When the HfNbCN(11-20) surface in #156 (7.8 Å thick) is calculated with PBEsol, the near-Fermi-level density of states (DOS, window half-width ≈ 0.2 eV) is 0.573 states/eV per atom.

We ran r²SCAN on In on the Sn site (next to 6 S) in Sn3PtS7Se in #8 (on 1 of 6 sublattice sites) and found that its substitution energy is 0.62 eV.

We ran TM on Si on the P site (site 2 of 4) in InAl5P4Sb2 in #1 (on 1 of 12 sublattice sites) (remark: doubtful: it includes the strain energy of another functional's geometry) and found that its substitution energy is 1.54 eV.

We ran GAM on Zr substituting for Ta (site 3 of 3) in Ta3NbMo4 in P4/mmm (1 in 12) (remark: doubtful: it includes the strain energy of another functional's geometry) and found that its substitution energy is 0.82 eV.

When the BaSrPd2P2(11-20) surface in #164 (6.2 Å thick) is calculated with HSE06, the near-Fermi-level density of states (DOS, window half-width ≈ 0.2 eV) is 0.414 states/eV per atom.

When Pb on the Pd site (site 2 of 2) in TiAl3-type Pd3In (on 1 of 24 sublattice sites) is calculated with HSE06 (remark: doubtful: it includes the strain energy of another functional's geometry), the substitution energy is 0.98 eV.

We ran PET-OMat-S (machine-learned potential) on ScIn3C2S2 in R-3m and found that its average volume per atom is 16.8 A^3/atom.

When neutral antisite S on the Se sublattice (site 3 of 3) in Pt5S4Se3Te3 in #1 (periodic cell with 30 atoms) is calculated with HSE06+D3(BJ), the near-Fermi-level density of states (DOS, window half-width ≈ 0.4 eV) is 0.155 states/eV per atom.

We ran PBEsol on MgPtIn in #216 and found that its second-order elastic constant C44 is 22.76 GPa, its Poisson's ratio (Hill) is 0.381, its longitudinal sound velocity vl (polycrystalline) is 3.742 km/s, its shear sound speed (polycrystalline) is 1.641 km/s and its θD from elastic constants is 200.6 K.

We ran r²SCAN on Hg on the Al site in IrAl2O6 in #136 (on 1 of 8 sublattice sites) (remark: doubtful) and found that its substitution energy is 9.39 eV.

When the LiCl(001) surface in #136 (11.8 Å thick) is calculated with HSE06, the calculated band gap is 7.06 eV. As measured, bulk LiCl (NaCl structure, Fm-3m) has a band gap of 9.4 eV.

When D019 Ti3In is calculated with PBEsol, the near-Fermi-level density of states (DOS, window half-width ≈ 0.4 eV) is 1.243 states/eV per atom.

When Pb6SeTe5 in Pmmm is calculated with r²SCAN, the calculated largest eigenvalue gap in the neighborhood of the Fermi level is 0.780 eV and the calculated energy separation between the highest filled and lowest empty states is 0.780 eV.

We ran MS-PBEl on As on the Ge site (site 2 of 2) in SnGe2Si5 in #25 (on 1 of 8 sublattice sites) (remark: doubtful: it includes the strain energy of another functional's geometry) and found that its substitution energy is 0.58 eV.

We ran r²SCAN+rVV10 on Sc on the Zr site (next to 3 S and 3 Se) in a sheet of Zr2TiS3Se3 (on 1 of 6 sublattice sites) (remark: doubtful) and found that its workfunction is 6.45 eV.

When the (010) surface of TlHClBr in Cm (7.5 Å film) is calculated with HISS, the electron affinity is 2.46 eV.

When a neutral Ar interstitial in Li3PS4 in Pmn21 (32-atom cell) is calculated with PBE0, the calculated largest eigenvalue gap in the neighborhood of the Fermi level is 4.505 eV and the calculated energy separation between the highest filled and lowest empty states is 4.505 eV.

We ran AM05 on Co on the Ni site in α-K3NiO2 (on 1 of 4 sublattice sites) and found that its total spin magnetic moment of the cell is 5 μ_B and its max. atomic spin moment ms is 1.712 μ_B.

We ran rev-vdW-DF2 on beta-GaTe and found that its near-Fermi-level density of states (DOS, window half-width ≈ 0.4 eV) is 0.040 states/eV per atom.

When a neutral In-on-Ga antisite (site 2 of 3) in In3Ga3PAs5 in Pm (24-atom cell, from the pure elements) is calculated with PET-OMat-S (machine-learned potential), the E_form is 0.27 eV.

When In on the Si site in Cr3Si-type Mo3Si (on 1 of 8 sublattice sites) is calculated with r²SCAN, the cell parameter a is 4.911 angstrom, the doped-site bond distance d_avg, averaged over the 12 nearest neighbours is 2.813 angstrom and the per-atom volume change ΔV/V0 is 1.640 %.

When a two-dimensional crystal of Mo2SeTe3 in #8 (1L nanosheet) is calculated with HSE06 (remark: doubtful: it includes the strain energy of another functional's geometry), the formation energy is -0.42 eV atom⁻¹.

When the (11-20) surface of HfZr2TiN4 in P3m1 (4.6 Å film) is calculated with rev-vdW-DF2 (remark: doubtful: it includes the strain energy of another functional's geometry), the surface formation energy is 2.79 J m⁻².

When Sb substituting for Te in KNaCu2Te2 in P-3m1 (1 in 8) is calculated with PBEsol, the substitution energy is 1.11 eV.